With the RPA on a reaction (on r²SCAN's orbitals), we obtain for CuScZrS4 (space group Imma) (reaction: anode_Li) a RPA average voltage vs. Li down to 0.05 V of 0.98 V.